Simulation summary

[hybrid DFT (HSE06)] ErCuS2 (Pnma) (remark: 4f levels left out): calculated Eg = 2.63 eV